First-principles data

At the DFT (r2SCAN) level, MoW2FeS4 [P-1, no. 2] shows an avg. distance from W to its 9 NNs of 2.564 Å. At the optB88-vdW level, CaNiRuGe2 [I-4m2, no. 119] shows a mean density of states in a window of roughly ±0.4 eV centred on EF of 0.439 states/eV per atom. At the WC level, GaAl3AsPSb2 [Cm, no. 8] shows a calculated energy gap of 0.38 eV. At the DFT (PBEsol) level, a neutral Au-site vacancy (V_Au) in Sc3AuO [I4/mcm, no. 140] (30-atom supercell, elemental reference states) shows a formation energy of 4.06 eV. According to hybrid DFT (HSE06), a (100)-oriented ZrCoSi3 surface [Cmmm, no. 65] (film thickness 7.6 Å) (remark: doubtful: it includes the strain energy of another functional's geometry) has a surface energy γ of 2.08 J/m2. At the PET-OMat-S (machine-learned potential) level, Ge substituting for B (site 4 of 4) in B3Si [Imma] (1 in 24) shows a substitution energy of 2.60 eV. At the DFT (r2SCAN) level, Rh substituting for Os (Rh_Os) in Cs2OsZnC6N6 [Fm-3m, no. 225] (1 of 4 replaced) shows a lattice parameter a of 10.65 Å, a mean distance between the dopant and its 6 nearest neighbours of 2.074 Å and a volumetric strain based on volume per atom of 0.837 %. At the PBEsol+D3(BJ) level, a neutral Cd-site vacancy (V_Cd) (site 4 of 4) in Cd2HgTe3 [P3m1, no. 156] (36-atom supercell, elemental reference states) (remark: doubtful: it includes the strain energy of another functional's geometry) shows a formation energy of 2.54 eV. According to rev-vdW-DF2, a sheet of Sn2PtS6 [C2/m] (1 layer) has a calculated smallest valence-to-conduction band gap at the same k-point of 1.815 eV. According to hybrid DFT (HSE06), a neutral Au-site vacancy (V_Au) (site 4 of 7) in MnAu14Ge [Amm2, no. 38] (32-atom supercell, elemental reference states) (remark: doubtful: it includes the strain energy of another functional's geometry) has a formation energy of 0.11 eV. According to MACE-MPA-0 (machine-learned potential), Na substituting for Sr (Na_Sr) in Sr2AgAuO4 [C2/m, no. 12] (1 of 6 replaced) has a substitution energy of 3.21 eV. At the DFT (PBEsol) level, LiTiTe2 [P-3m1] shows an E_f of -0.85 eV atom⁻¹. At the DFT (r2SCAN) level, a (110)-oriented Mg4MnPd5 surface [P4/mmm, no. 123] (film thickness 4.3 Å) (remark: not the ground state) shows a mean nearest-neighbor separation of 2.678 Å, a distance between the top and bottom atomic planes of the slab of 2.450 Å and a shortest interatomic distance of 2.630 Å. According to hybrid DFT (HSE06), Ir substituting for Ti in LiNbO3-type MgTiO3 [R3c] (7.14% Ir) has a lattice parameter a of 5.063 Å, a lattice parameter c of 13.70 Å, a mean distance between the dopant and its 3 nearest neighbours of 1.978 Å and a volumetric strain based on volume per atom of 0.112 %. At the hybrid DFT (HSE06) level, a (100)-oriented SrMnSi surface [P4/nmm, no. 129] (film thickness 7.9 Å) (remark: doubtful) shows a vacuum work function of 2.90 eV. According to rSCAN, Ge substituting for O (Ge_O) in 3R-AgGaO2 (1 of 14 replaced) (remark: doubtful: it includes the strain energy of another functional's geometry) has a substitution energy of 7.10 eV.